| Crystal | Space group | System | Functional | Remark | Result |
|---|---|---|---|---|---|
| RbCa$_2$Cl$_5$ | Immm | neutral Cl vacancy (3-fold site), supercell size: 32 atoms | GGA-PBEsol | - | total spin magnetic moment of the cell 1 Bohr magnetons; maximum local spin moment 0.059 Bohr magnetons |
| La3Pd2CuAl3 | P-62m | (10-10) surface, 12.5 Å film | HSE06 hybrid DFT | - | calculated E$_g$ 0.0 eV |
| TiTa$_3$RuCo$_7$ | R3m | Cu substituting for Ru, 1 out of 4 | MACE-MPA-0 (machine-learned potential) | - | substitutional energy 0.5 eV |
| Ti$_4$MoBi | C2/m | (010) surface, thickness t = 6.8 Å | r2SCAN meta-GGA | - | mean NN distance 2.688 Å; distance between the top and bottom atomic planes of the slab 5.811 Å; smallest interatomic separation 2.596 Å |
| Al$_5$P$_2$Sb$_3$ | Imm2 | - | DFT-LDA | - | hole effective mass (harmonic mean over directions) 0.317 m₀ |
| Au$_2$Ag$_3$ | Fdd2 | (010) surface, thickness t = 10.5 Å | DFT-LDA | - | calculated E$_g$ 0.0 eV |
| titanium(IV) telluride (TiTe$_2$) | P6$_3$mc | neutral H interstitial, Te-rich environment, 24 atoms per supercell | DFT-LDA | doubtful: it includes the strain energy of another functional's geometry | ΔE$_f$ 0.5 eV |
| Cs2HgSnTe4 | I-42m | (100) surface, 13.5 Å film | HISS | - | electron affinity 3.8 eV |
| Pt$_4$AgZn$_5$ | P4/mmm | - | MS-PBEl | doubtful: it includes the strain energy of another functional's geometry | formation energy -0.5 eV atom⁻¹ |
| La$_5$As$_4$S | I4/mmm | (110) surface, thickness t = 12.1 Å | r2SCAN+D4 | - | work function φ 3.0 eV |
| InAl$_3$P$_3$As | Cm | - | r2SCAN meta-GGA | - | lattice parameter a 13.21 Å; b lattice parameter 3.979 Å; lattice parameter c 6.895 Å |
| TiAu$_2$Zn$_2$ | Cmcm | (001) surface, thickness t = 8.6 Å | r2SCAN+SOC | - | DOS within ~0.2 eV of E$_F$ 0.588 states/eV per atom |
| Cs$_2$GeSeTe | P2$_1$/m | (010) surface, thickness t = 6.6 Å | GGA-PBEsol | - | electron affinity 2.0 eV |
| CdInGaO$_4$ | Cm | H substituting for O (next to 2 Cd, 1 Ga and 1 In), 1 out of 16 | r2SCAN+D3(BJ)-ATM | - | substitutional energy 3.7 eV |
| InAlAsSb | R3m | Zn substituting for In (next to 1 As and 3 Sb), 1 out of 8 | r2SCAN meta-GGA | doubtful: the moment doesn't fit the electron count, so bands are partly filled on this k-mesh | total spin magnetic moment of the cell 0.558 Bohr magnetons; maximum local spin moment 0.057 Bohr magnetons |
| CaPdAlSi2 | I-4m2 | neutral Si vacancy, 45-atom cell, from the pure elements | SCAN+rVV10 | doubtful: it includes the strain energy of another functional's geometry | ΔE$_f$ 1.2 eV |